DFT-r2SCAN run on SmPtGe₂ (No. 71) finished: density = 10.29 g/cm³, energy above competing phases = -25 meV/atom, states at Fermi level = 0.28 per eV per atom
DFT-r2SCAN run on Al₂GeSe (No. 122) finished: density = 3.61 g/cm³, energy above competing phases = 13 meV/atom, cohesive energy = 3.84 eV/atom
DFT-r2SCAN run on LaPdPtGa₂ (No. 129) finished: density = 9.84 g/cm³, energy above competing phases = -15 meV/atom, cohesive energy = 4.88 eV/atom, states at Fermi level = 0.60 per eV per atom
DFT-r2SCAN run on NiIrO₄ (No. 65) finished: density = 8.59 g/cm³, energy above competing phases = 3 meV/atom, cohesive energy = 4.82 eV/atom, states at Fermi level = 0.26 per eV per atom
r2SCAN+rVV10 run on MgAgBi (No. 216) finished: density = 7.73 g/cm³, energy above competing phases = 43 meV/atom, cohesive energy = 2.64 eV/atom, states at Fermi level = 0.17 per eV per atom
DFT-r2SCAN run on ordered Ba₀.₇₅Sr₀.₂₅I₂ (No. 139) finished: density = 4.47 g/cm³, energy above competing phases = 24 meV/atom, cohesive energy = 3.53 eV/atom
DFT-r2SCAN run on Ag4As2O5 (Pnna) finished: density = 6.37 g/cm³, energy above competing phases = 106 meV/atom, cohesive energy = 3.54 eV/atom
DFT-r2SCAN run on ReNi (No. 123) finished: density = 16.17 g/cm³, energy above competing phases = 176 meV/atom, cohesive energy = 6.00 eV/atom, states at Fermi level = 1.10 per eV per atom
DFT-r2SCAN run on SiNCl (Pca21) finished: density = 2.37 g/cm³, energy above competing phases = -19 meV/atom, cohesive energy = 4.95 eV/atom
DFT-r2SCAN run on Y₁₂Co₆Ga (No. 204) finished: density = 5.45 g/cm³, energy above competing phases = 29 meV/atom, cohesive energy = 4.38 eV/atom, states at Fermi level = 0.71 per eV per atom
r2SCAN+U+rVV10 run on LiVHP3O10 (Pca21) finished: density = 2.55 g/cm³, energy above competing phases = 56 meV/atom
DFT-r2SCAN run on TiGaGe (No. 63) finished: density = 6.66 g/cm³, energy above competing phases = 17 meV/atom, cohesive energy = 4.26 eV/atom, states at Fermi level = 0.50 per eV per atom
DFT-PBEsol run on triclinic Mn₄Al₁₁ finished: density = 4.18 g/cm³, energy above competing phases = -31 meV/atom, states at Fermi level = 0.18 per eV per atom
r2SCAN+rVV10 run on Sn4Te3S (P2/c) finished: density = 6.05 g/cm³, energy above competing phases = 47 meV/atom, cohesive energy = 3.35 eV/atom, states at Fermi level = 0.01 per eV per atom
DFT-r2SCAN run on TaSi (Immm) finished: density = 10.60 g/cm³, energy above competing phases = 91 meV/atom, cohesive energy = 6.80 eV/atom, states at Fermi level = 0.14 per eV per atom
r2SCAN+U run on sodium tetrafluoroferrate (No. 14) finished: density = 3.35 g/cm³, energy above competing phases = -8 meV/atom; vs experiment: density = 3.28 g/cm³ (NaNbO2F2 type, single crystal, measured density)
DFT-r2SCAN run on LuFeB₄ (No. 55) finished: density = 8.31 g/cm³, energy above competing phases = -51 meV/atom, cohesive energy = 6.25 eV/atom, states at Fermi level = 0.19 per eV per atom
DFT-r2SCAN run on Hf2(CN2)N2 (P-3m1) finished: density = 8.22 g/cm³, energy above competing phases = -38 meV/atom, cohesive energy = 6.96 eV/atom
DFT-r2SCAN run on MgAgAs-type ScAuSn finished: density = 8.87 g/cm³, energy above competing phases = -165 meV/atom, cohesive energy = 4.39 eV/atom
DFT-r2SCAN run on hexagonal nickel(II) telluride, nonmagnetic calculation finished: density = 8.47 g/cm³, cohesive energy = 3.61 eV/atom, states at Fermi level = 0.657 per eV per atom; vs experiment: NiTe (P63/mmc): cohesive energy = 660 kJ/mol (heats of formation); NiTe (imgreite, P63/mmc): density = 8.47 g/cm³ (calculated from X-ray cell)
DFT-r2SCAN run on Sr₃Ni₂Cu₄P₆ (No. 139) finished: density = 5.33 g/cm³, energy above competing phases = 20 meV/atom, cohesive energy = 4.10 eV/atom, states at Fermi level = 0.30 per eV per atom
DFT-r2SCAN run on La4Ni3Ge (Amm2) finished: density = 6.88 g/cm³, energy above competing phases = 62 meV/atom, cohesive energy = 4.61 eV/atom, states at Fermi level = 0.88 per eV per atom
DFT-r2SCAN run on Sc₄AsS₃ (No. 139) finished: density = 3.95 g/cm³, energy above competing phases = 9 meV/atom, cohesive energy = 5.47 eV/atom, states at Fermi level = 0.45 per eV per atom
vdW-DF-cx run on Bi₂Po₃ (No. 166) finished: density = 9.64 g/cm³, energy above competing phases = -28 meV/atom, states at Fermi level = 0.01 per eV per atom